Computed values

* MnBe12 (space group I4/mmm): r2SCAN volume scaling exponent of the magnetic moment 1.57, bulk modulus B 116 GPa